DFT results

According to r2SCAN, polar orthorhombic ZrO₂ (space group 29) with cation-site Y at 12.5% and compensating O vacancies on 3.12% of the O sublattice (Zr₂₈Y₄O₆₂ SQS supercell, one configuration, matched to the polar phase's (001) plane at 0% biaxial strain, own lowest-energy orientation) (remark: not checked against measurements) has a shortest pseudocubic lattice parameter of 5.112 Å, an intermediate pseudocubic lattice parameter of 5.166 Å and a largest pseudocubic lattice parameter of 5.298 Å.
At the r2SCAN+rVV10 level, the reaction Hf(C2H5)* + F* + C2H6(g) → Hf(C2H5)2* + HF(g) at a top Hf atom (originally bonded to 6 F; already out on the surface, 6.3 Å from its lattice site) on fluorinated monoclinic HfO2(-111), with 18.3 F per nm² (in a rebuilt form of the surface, 1.31 nm² cell) (remark: not checked against measurements; the surface has many rebuilt forms, and lower ones may exist; the surface is metastable, as it has a lower form) shows a reaction energy ΔE for taking up the ligand of 2.52 eV.
According to LDA, polar orthorhombic (Pca21) Hf0.75Zr0.25O2 with Si on 6.25% of the cation sites (stress-free, one quasi-random Hf23Zr7Si2O64 cell, uniform polarization reversal with the polar and spacer layers swapping roles) (remark: not checked against measurements) has a ferroelectric switching barrier of 72.4 meV per formula unit, a relative energy of the reversed state (initial state = 0, dopants not redistributed) of 0.3 meV per formula unit and a Psp (half the switching charge along c) of 45.2 μC/cm².
At the r2SCAN level, migration of the Co interstitial in Ni1 Si2 [Fm3̄m] (remark: not checked against measurements) shows an activation energy for migration in three dimensions of 3.00 eV, a highest saddle-point energy along the Co diffusion path relative to bulk Co of 3.35 eV, a relative energy of the true interstitial configuration, referenced to the most stable configuration with the atom on a host site of 0.56 eV and an interstitial migration energy Em along a path that never takes a substitutional site of 6.05 eV.